Task: estimate the GGA-PBEsol result for Mo$_{2}$CoS$_{4}$ (1 0 0) [C2/m] (slab thickness = 16.6 Å).
Answer: average nearest-neighbor distance ⟨d$_{NN}$⟩ 2.269 Å, distance between the top and bottom atomic planes of the slab 15.65 Å and minimum nearest-neighbour distance 2.185 Å

Task: estimate the GGA-PBEsol result for B2 PtAl (1 1 0) (slab thickness = 8.7 Å).
Answer: average nearest-neighbor distance ⟨d$_{NN}$⟩ 2.571 Å, distance between the top and bottom atomic planes of the slab 6.574 Å and minimum nearest-neighbour distance 2.509 Å

Task: estimate the GGA-PBE result for the (100) surface of Mg2SnSiN4 [I-4] (4.7 Å film).
Answer: average nearest-neighbor distance ⟨d$_{NN}$⟩ 1.904 Å, distance between the top and bottom atomic planes of the slab 2.549 Å and minimum nearest-neighbour distance 1.752 Å

Task: estimate the GGA-PBEsol result for rock salt CsBr (0 0 1) (slab thickness = 3.6 Å).
Answer: average nearest-neighbor distance ⟨d$_{NN}$⟩ 3.600 Å, distance between the top and bottom atomic planes of the slab 0.000 Å and minimum nearest-neighbour distance 3.600 Å

Q: What does GGA-PBEsol give for ZrRuSi$_{2}$ (0 1 0) [Pmc2$_{1}$] (slab thickness = 21.2 Å)?
A: The average nearest-neighbor distance ⟨d$_{NN}$⟩ is 2.492 Å, the distance between the top and bottom atomic planes of the slab is 20.08 Å and the minimum nearest-neighbour distance is 2.391 Å.

Q: What does GGA-PBE give for a (010)-oriented film of NbWSi$_{4}$ (~12 Å thick ({001} of the parent tetragonal lattice), outermost Si replaced by Al)?
A: The average nearest-neighbor distance ⟨d$_{NN}$⟩ is 2.639 Å, the out-of-plane distance between the outermost atoms is 10.77 Å and the distance from a substituent to the closest unsubstituted atom of the slab is 2.674 Å.

Task: estimate the PBE+D3(BJ) result for an isolated sheet of GeP [C2/m] (2-layer).
Answer: average nearest-neighbor distance ⟨d$_{NN}$⟩ 2.360 Å, out-of-plane distance between the outermost atoms 10.96 Å and mean spacing of neighbouring layers 6.030 Å

Task: estimate the GGA-PBEsol result for fluorite-type NiSi$_{2}$ (1 1 1) (slab thickness = 18.7 Å).
Answer: average nearest-neighbor distance ⟨d$_{NN}$⟩ 2.318 Å, distance between the top and bottom atomic planes of the slab 16.88 Å and minimum nearest-neighbour distance 2.291 Å